Formula, Symmetry, Case, Functional, Result
Sn5STe4, R-3m, "(11-20) surface, 4.4 Å film", DFT-HSE06, calculated direct band gap 1.389 eV
rhombohedral SnB2TiO6, R-3, "Ta(Ti), substitution level 1/4", DFT-r2SCAN, mean dopant–neighbour distance over the 6 closest atoms 1.980 angstrom